ωB97X-D3(BJ) run on gas-phase Cu(acac)2···(CH₃)₃CNH₂ reactant complex for protolysis to Cu((CH₃)₃CNH)(acac) + acetylacetone, doublet; Hacac: acetylacetone (enol), acac: acetylacetonate finished: Cu-O bond length (bond that breaks during the reaction) = 1.95 Å, MBO(Cu–O) for the bond broken during the reaction = 1.08, H-N bond length (bond that breaks during the reaction) = 1.02 Å, MBO(H–N) for the bond broken during the reaction = 0.97, Cu–N distance (bond formed in the reaction) = 2.32 Å, Mayer bond order (MBO) of the Cu–N bond created during the reaction = 0.21
ωB97X-D3(BJ) run on gas-phase protolysis Cu(hfac)(cod) + CH3OH → Cu(CH3O)(cod) + Hhfac, Hhfac: hexafluoroacetylacetone (enol), cod: 1,5-cyclooctadiene, hfac: hexafluoroacetylacetonate finished: d(Cu–O) of the new bond in the first product = 1.81 Å, MBO(Cu–O) for the new bond in the first product = 0.86, net atomic charge of Cu in the first product by Hirshfeld partitioning = 0.38 e, length of the newly formed H–O bond in the second product = 0.99 Å, Mayer bond index for the H-O bond formed in the second product = 0.88
ωB97X-D3(BJ) run on transition state of the gas-phase ligand exchange Cu(acac)2 + Al(C2H5)3 → Cu(C2H5)(acac) + Al(C2H5)2(acac), doublet path, step 1 of 2; acac: acetylacetonate finished: Cu-O bond length (bond that breaks during the reaction) = 1.98 Å, MBO(Cu–O) for the bond broken during the reaction = 0.88, Al-C bond length (bond that breaks during the reaction) = 2.17 Å, MBO(Al–C) for the bond broken during the reaction = 0.52, Cu–C distance (bond formed in the reaction) = 2.12 Å, Mayer bond order (MBO) of the Cu–C bond created during the reaction = 0.62